Simulation summary

Calculations on H₃B₇O₉ (R3, rhombohedral) with PBE yield a ρ_calc of 0.72 g/cc, a decomposition energy (negative if stable) of 30 meV per atom and a cohesive energy per atom of 6.00 eV/atom.
With r²SCAN, we obtain for Ti₃Mn₃BP₂ (P6̄2m, hexagonal) a ρ_calc of 5.79 g/cc, a decomposition energy (negative if stable) of 20 meV per atom, a cohesive energy per atom of 4.97 eV/atom and a DOS at the Fermi level of 0.49 per eV per atom.
With r2SCAN+rVV10, we obtain for Si4BC4S (P3m1) a ρ_calc of 3.06 g/cc, a decomposition energy (negative if stable) of 15 meV per atom and a cohesive energy per atom of 6.29 eV/atom.
Calculations on cubic spinel CuRh₂O₄ with PBE yield a ρ_calc of 6.97 g/cc, a decomposition energy (negative if stable) of 33 meV per atom, a cohesive energy per atom of 4.59 eV/atom and a DOS at the Fermi level of 0.98 per eV per atom.
Calculations on Li₃BO₃ (Pnma, orthorhombic) with r2SCAN+rVV10 yield a ρ_calc of 2.07 g/cc, a decomposition energy (negative if stable) of 38 meV per atom and a cohesive energy per atom of 5.22 eV/atom.
Calculations on BaCO2F2 (C2/m) with r²SCAN yield a ρ_calc of 3.27 g/cc, a decomposition energy (negative if stable) of 41 meV per atom and a cohesive energy per atom of 5.58 eV/atom.
Calculations on CoSbAs (P2₁/c, monoclinic) with PBE yield a ρ_calc of 7.89 g/cc, a decomposition energy (negative if stable) of -21 meV per atom, a cohesive energy per atom of 3.83 eV/atom and a DOS at the Fermi level of 0.03 per eV per atom.
Calculations on TlPt₂Se₃ (P3̄m1, trigonal) with PBE yield a ρ_calc of 9.08 g/cc and a cohesive energy per atom of 3.94 eV/atom.
Calculations on NaSbTe₂ (Fdd2, orthorhombic) with r²SCAN yield a ρ_calc of 5.05 g/cc, a decomposition energy (negative if stable) of -29 meV per atom and a cohesive energy per atom of 2.58 eV/atom. In the lab, NaSbTe2 (cubic, Fm-3m) shows a density of 5.24 g/cm³ (X-ray density, metastable, quenched).
Calculations on V₄O₂NH (Pm, monoclinic) with r²SCAN yield a ρ_calc of 5.65 g/cc, a decomposition energy (negative if stable) of 225 meV per atom, a cohesive energy per atom of 5.29 eV/atom and a DOS at the Fermi level of 0.28 per eV per atom.
With r2SCAN+rVV10, we obtain for Rh₃Te₄ (R3̄m, rhombohedral) a ρ_calc of 8.61 g/cc, a decomposition energy (negative if stable) of 56 meV per atom, a cohesive energy per atom of 4.31 eV/atom and a DOS at the Fermi level of 0.52 per eV per atom.
With r²SCAN, we obtain for RhPtGa (Pnma) a ρ_calc of 14.24 g/cc and a DOS at the Fermi level of 0.506 per eV per atom.